First-principles data

Within GGA-PBEsol, adsorbed atomic Au on Al/Au-terminated AuAl(10-1) (P21/m phase) (ideal cleavage, energetically preferred termination, indexed in the cell with β = 92°) (remark: the same calculation in r2SCAN missed its lab check on pure metals' adatoms; a lower path may exist; may depend on the cell's size; this ideal face wouldn't be stable in equilibrium) is found to have a migration barrier perpendicular to [010] of 0.70 eV.